Formula	Space group	Theory	Remark	E_mix (ref. CaSe and SrSe, both P63/mmc) [meV/atom]
Sr2CaSe3	Cmcm, orthorhombic	LDA	doubtful: it includes the strain energy of another functional's geometry	10.88